First-principles data

1. O vacancy with added F near the interface of orthorhombic Hf0.5Zr0.5O2(100) on amorphous SiO2, 0.7 Å into the orthorhombic Hf0.5Zr0.5O2 from interface 1: HSE (remark: one site in one model; not checked against measurements) binding energy (positive if bound) relative to interstitial F 3.5 Å into the orthorhombic Hf0.5Zr0.5O2 (Fermi level at the VBM of orthorhombic Hf0.5Zr0.5O2) -0.82 eV, binding energy (positive if bound) relative to interstitial F 3.5 Å into the orthorhombic Hf0.5Zr0.5O2 (Fermi level at mid-gap of orthorhombic Hf0.5Zr0.5O2) 2.87 eV, binding energy (positive if bound) relative to interstitial F 3.5 Å into the orthorhombic Hf0.5Zr0.5O2 (Fermi level at the CBM of orthorhombic Hf0.5Zr0.5O2) 1.29 eV